Simulation summary

| Crystal | Symmetry | experimental value | Method | Calculated bandgap [eV] |
|---|---|---|---|---|
| Zn2GaS3I | Pnma | - | HSE06+D3 | 2.92 |
| beta-GaS | P63/mmc | band gap 2.59 eV (hexagonal, indirect) | an optimally tuned hybrid with spin-orbit coupling | 3.02 |